First-principles data

ordered Si1.5Sn0.5C (space group Cm) / rev-vdW-DF2 / formation energy from the elements 0.6 eV/atom
rock-salt YS (space group Fm-3m) / r²SCAN / formation energy from the elements -2.3 eV/atom
ordered Hf0.5Zr0.5Se2 (space group R-3m) / PET-OMat-S (machine-learned potential) / formation energy from the elements -1.0 eV/atom
A-type La2O3 / SevenNet-l3i5+D3(BJ) (machine-learned potential) / formation energy from the elements -3.5 eV/atom [lab value: formation enthalpy -1793.7 kJ/mol (A-type hexagonal)]
AlInZnO4 (space group R3m) / PBE / formation energy from the elements -2.0 eV/atom
RbCs5O6 (space group Imm2) / PBEsol / formation energy from the elements -1.1 eV/atom
PdPtNi2Ge2Si2 (space group Pm) / revTPSS (remark: doubtful: it includes the strain energy of another functional's geometry) / formation energy from the elements -0.5 eV/atom
alpha-Al2O3 (space group R-3c) / PBEsol / formation energy from the elements -3.1 eV/atom [lab value: formation enthalpy -1675.7 kJ/mol (rhombohedral, 298 K)]
TiWN (space group P3m1) / PET-MAD-S 1.6 (machine-learned potential) / formation energy from the elements -0.9 eV/atom
Na3BSe3 (space group C2/c) / PET-OMat-S (machine-learned potential) / formation energy from the elements -0.8 eV/atom
corundum-type In2S3 / rSCAN (remark: doubtful: it includes the strain energy of another functional's geometry) / formation energy from the elements -0.7 eV/atom [lab value: In2S3 (I41/amd): formation enthalpy -355.6 kJ/mol (298 K)]
Sn4MnMg3Ni8 (space group Pm-3m) / PBE / formation energy from the elements -0.3 eV/atom